Simulation summary

ordered Hf0.5Zr0.5O2 in Pc, #7, Sr-vacancy pair (SrHf–VO), polar orthorhombic phase, Hf and Zr in alternate (001) planes, charge -1, spin 1/2, on the O site with 2 Hf and 1 Zr at a mean 2.11 Å, about C1 symmetry, nucleus: Zr with 6 O at 2.03 to 2.24 Å, with the most spin
functional: hybrid DFT (HSE06)
remark: the isotropic part lacks core polarization
⁹¹Zr anisotropic hyperfine coupling constant b (A∥ = a + 2b): -14.9 MHz

baddeleyite (zirconia), Ta-O pair (Ta_Zr–O_i), charge 0, spin 1/2, about C1 symmetry, nucleus: Zr with 7 O at 2.06 to 2.30 Å, 3.12 Å from the atom with the most spin
functional: PBEsol on HSE06 geometries
remark: this charge is never the stable one; the isotropic part lacks core polarization
⁹¹Zr anisotropic hyperfine coupling constant b (A∥ = a + 2b): 0.19 MHz